Calculated properties

TiCo6Si6 (P-31m) by GGA-PBEsol → cell length a 4.806 Å, lattice parameter c 7.403 Å
In₃PdIrTi₃ (P-6), substitutional Mn impurity at the Ti site (Mn_Ti), 1 in 9 by r²SCAN → cell length a 7.347 Å, lattice parameter c 3.064 Å, mean distance between the dopant and its 12 nearest neighbours 2.924 Å, relative variation of the volume per atom 0.040 %
AgSe₂O₅ (P-1) by rVV10 → cell length a 5.650 Å, cell length b 6.806 Å, lattice parameter c 7.487 Å
RbKS (Pnma), Cs substituting for Rb, 1 in 8 by r²SCAN → cell length a 8.289 Å, cell length b 5.024 Å, lattice parameter c 9.453 Å, mean distance between the dopant and its 11 nearest neighbours 3.718 Å, relative variation of the volume per atom 0.949 %
Ca2IrO4 (Cmmm) by r²SCAN → cell length a 6.763 Å, cell length b 9.107 Å, lattice parameter c 3.243 Å, calculated density 5.592 g/cm³, mean nearest-neighbour distance 2.121 Å, average bond length from Ca to its 6 closest atoms 2.344 Å
RbSc2F7 (Cmmm) by r²SCAN → cell length a 6.540 Å, cell length b 10.78 Å, lattice parameter c 4.081 Å, calculated density 3.559 g/cm³, mean nearest-neighbour distance 2.145 Å, average bond length from Sc to its 7 closest atoms 2.085 Å
Zn₃CdSTe₃ (Pm), substitutional I impurity at the Te site (I_Te) (site 3 of 6), 1 in 12 by r²SCAN → cell length a 10.25 Å, cell length b 4.292 Å, lattice parameter c 10.26 Å, mean distance between the dopant and its 4 nearest neighbours 2.931 Å, relative variation of the volume per atom 1.715 %
HgNaCsS₂ (Cmme) by r²SCAN → cell length a 6.612 Å, cell length b 14.83 Å, lattice parameter c 6.270 Å
Pb3TeO4I2 (C2) by r²SCAN → cell length a 5.748 Å, cell length b 13.82 Å, lattice parameter c 5.729 Å
Zn₂MgS₃ (P31m), substitutional As impurity at the S site (As_S) (next to 4 Zn), 1 in 18 by r²SCAN → cell length a 6.709 Å, lattice parameter c 6.384 Å, mean distance between the dopant and its 4 nearest neighbours 2.428 Å, relative variation of the volume per atom 0.879 %
Ti3Ga2 (C2/m) by GGA-PBEsol → cell length a 7.634 Å, cell length b 4.411 Å, lattice parameter c 5.275 Å, calculated density 6.039 g/cm³, mean nearest-neighbour distance 2.634 Å, average bond length from Ga to its 14 closest atoms 2.913 Å
Sr2Cu3InSn4 (C222) by r²SCAN → cell length a 6.353 Å, cell length b 6.357 Å, lattice parameter c 11.64 Å
Ba2CuZnO4 (P4/mmm), Li substituting for Cu, 1 in 4 by r²SCAN → cell length a 3.880 Å, lattice parameter c 9.242 Å, mean distance between the dopant and its 4 nearest neighbours 2.027 Å, relative variation of the volume per atom -0.507 %
CoFe₂Ge (F-43m), substitutional Sc impurity at the Fe site (Sc_Fe) (next to 4 Fe and 4 Ge), 1 in 16 by r²SCAN → cell length a 5.746 Å, mean distance between the dopant and its 8 nearest neighbours 2.618 Å, relative variation of the volume per atom 3.045 %
ScUS₃ (Cmcm), substitutional As impurity at the S site (As_S) (site 1 of 2), 5.56% As by GGA-PBEsol → cell length a 3.663 Å, cell length b 12.03 Å, lattice parameter c 8.958 Å, mean distance between the dopant and its 4 nearest neighbours 2.731 Å, relative variation of the volume per atom 0.557 %
Al₂GaIn₂N₅ (F222) by HSE → cell length a 4.627 Å, cell length b 4.626 Å, lattice parameter c 23.26 Å, calculated density 5.647 g/cm³, mean nearest-neighbour distance 1.983 Å, average bond length from In to its 4 closest atoms 2.127 Å
IrSbAs, (001) slab, about 9 Å thick (on the ordered crystal's own axes) by GGA-PBEsol → cell length a 6.318 Å, cell length b 6.352 Å, mean nearest-neighbour distance 2.451 Å, thickness d from the bottommost to the topmost atom 6.968 Å
ZrHf₃C₂ (R-3m), substitutional Nb impurity at the Hf site (Nb_Hf), 1 in 12 by r²SCAN → cell length a 6.577 Å, lattice parameter c 15.78 Å, mean distance between the dopant and its 3 nearest neighbours 2.197 Å, relative variation of the volume per atom -0.892 %
Zr2Zn3 (Cmcm) by r²SCAN → cell length a 3.286 Å, cell length b 25.70 Å, lattice parameter c 4.211 Å, calculated density 7.072 g/cm³, mean nearest-neighbour distance 2.638 Å, min. internuclear distance 2.431 Å
Fe2Si3 (P-3m1), Al substituting for Fe, 1 in 18 by r²SCAN → cell length a 3.828 Å, lattice parameter c 4.653 Å, mean distance between the dopant and its 11 nearest neighbours 2.529 Å, relative variation of the volume per atom 1.490 %
Sn₃TiS₄Se₄ (C2), substitutional Cl impurity at the Se site (Cl_Se) (site 1 of 2), 1 in 8 by r²SCAN → cell length a 12.93 Å, cell length b 7.508 Å, lattice parameter c 7.410 Å, mean distance between the dopant and its 3 nearest neighbours 2.742 Å, relative variation of the volume per atom -0.019 %
SnCuPdPt (I-4m2), substitutional Co impurity at the Pt site (Co_Pt), 1 in 8 by r²SCAN → cell length a 4.056 Å, lattice parameter c 7.415 Å, mean distance between the dopant and its 12 nearest neighbours 2.739 Å, relative variation of the volume per atom -1.111 %
MgY4Te5 (I4/m) by r²SCAN → cell length a 9.720 Å, lattice parameter c 6.099 Å
Cu₂AgCl₄ (P-42m), substitutional Zn impurity at the Cu site (Zn_Cu), 1 in 8 by GGA-PBEsol → cell length a 5.206 Å, lattice parameter c 5.904 Å, mean distance between the dopant and its 4 nearest neighbours 2.273 Å, relative variation of the volume per atom 1.129 %
La2Pt3NiAl4 (P-4m2) by r²SCAN → cell length a 4.353 Å, lattice parameter c 10.09 Å
PdNiGe2 (P21/m), Ga substituting for Ge (8-fold site), 6.25% Ga by r²SCAN → cell length a 5.567 Å, cell length b 3.487 Å, lattice parameter c 6.065 Å, mean distance between the dopant and its 8 nearest neighbours 2.598 Å, relative variation of the volume per atom -0.208 %
chalcopyrite AlCuTe₂, substitutional Pb impurity at the Cu site (Pb_Cu), 1 in 8 by r²SCAN → cell length a 6.141 Å, lattice parameter c 12.14 Å, mean distance between the dopant and its 4 nearest neighbours 3.055 Å, relative variation of the volume per atom 4.471 %
AgY₂Mg (Fm-3m), substitutional Au impurity at the Ag site (Au_Ag), 1 in 8 by r²SCAN → cell length a 7.417 Å, mean distance between the dopant and its 8 nearest neighbours 3.173 Å, relative variation of the volume per atom -0.439 %
Sc2Hf3N4 (P-3m1), Pb substituting for Hf (3-fold site), 1 in 12 by r²SCAN → cell length a 3.200 Å, lattice parameter c 13.11 Å, mean distance between the dopant and its 3 nearest neighbours 2.733 Å, relative variation of the volume per atom 1.138 %
Pd₆Ge₂Sb (P31m), substitutional Al impurity at the Sb site (Al_Sb), 1 in 6 by r²SCAN → cell length a 6.975 Å, lattice parameter c 3.362 Å, mean distance between the dopant and its 9 nearest neighbours 2.585 Å, relative variation of the volume per atom -0.944 %
Pt₃Ca₄ (R-3m) by r²SCAN → cell length a 4.900 Å, lattice parameter c 24.00 Å
NiSiP₂ (P3m1), substitutional Sb impurity at the Si site (Sb_Si), 1 in 9 by r²SCAN → cell length a 3.493 Å, lattice parameter c 6.426 Å, mean distance between the dopant and its 4 nearest neighbours 2.529 Å, relative variation of the volume per atom 1.724 %